Calculated properties

transition-state theory on RPBE with PBEsol's prefactor predicts that a single Rh adatom at an A-type step on Rh(111) with 50% Ni in the edge row, at every other site (remark: the same calculation in r2SCAN+rVV10 missed its lab check on barriers; the slab's magnetism may be an artefact; the added element's arrangement is assumed; the prefactor is assumed, and may be tenfold off) has a rate constant k(25 °C) per path for descent of the step by the exchange mechanism of 1e+08 s⁻¹, a rate constant k(100 °C) per path for descent of the step by the exchange mechanism of 7.7e+08 s⁻¹, a rate constant k(250 °C) per path for descent of the step by the exchange mechanism of 7.8e+09 s⁻¹ and a rate constant k(400 °C) per path for descent of the step by the exchange mechanism of 2.8e+10 s⁻¹.
transition-state theory on r²SCAN+rVV10 with PBEsol's prefactor gives a lone iridium adatom at a B step on Ir(111) whose edge has manganese in every second site (remark: this method missed its lab check on barriers; the adatom is metastable, as it's lower once it enters or rearranges the surface; the added element's arrangement is assumed; the prefactor is assumed, and may be tenfold off) a rate constant k(25 °C) per path for descent of the step by the exchange mechanism of 1.1e+07 s⁻¹, a rate constant k(100 °C) per path for descent of the step by the exchange mechanism of 1.3e+08 s⁻¹, a rate constant k(250 °C) per path for descent of the step by the exchange mechanism of 2.2e+09 s⁻¹ and a rate constant k(400 °C) per path for descent of the step by the exchange mechanism of 1.1e+10 s⁻¹.
transition-state theory on PBEsol with r²SCAN+rVV10's prefactor gives a single Cu adatom at a close-packed Cu(100) step with Ni occupying half of the edge sites in alternation (remark: the same calculation in r2SCAN+rVV10 missed its lab check on barriers; the added element's arrangement is assumed; the prefactor is assumed, and may be tenfold off) a rate constant k(25 °C) per path for descent of the step by the exchange mechanism of 16 s⁻¹, a rate constant k(100 °C) per path for descent of the step by the exchange mechanism of 3100 s⁻¹, a rate constant k(250 °C) per path for descent of the step by the exchange mechanism of 1.3e+06 s⁻¹ and a rate constant k(400 °C) per path for descent of the step by the exchange mechanism of 3.5e+07 s⁻¹.
transition-state theory on PBEsol predicts that a single Ru adatom at a type-A step edge (square microfacet) of Ru(0001) with every third edge atom replaced by Ge (remark: the same calculation in r2SCAN+rVV10 missed its lab check on barriers; functionals disagree on its spin; the added element's arrangement is assumed; the prefactor is assumed, and may be tenfold off) has a rate constant k(25 °C) per path for descent of the step by the exchange mechanism of 410000 s⁻¹, a rate constant k(100 °C) per path for descent of the step by the exchange mechanism of 9.9e+06 s⁻¹, a rate constant k(250 °C) per path for descent of the step by the exchange mechanism of 3.8e+08 s⁻¹ and a rate constant k(400 °C) per path for descent of the step by the exchange mechanism of 2.8e+09 s⁻¹.
transition-state theory on RPBE gives a single Ru adatom at an A step (with a square microfacet) of Co(0001) (remark: the same calculation in r2SCAN+rVV10 missed its lab check on barriers; the prefactor is assumed, and may be tenfold off; only a scale, as the barrier is under 3 kT) a rate constant k(400 °C) per path for descent of the step by the exchange mechanism of 1.5e+11 s⁻¹.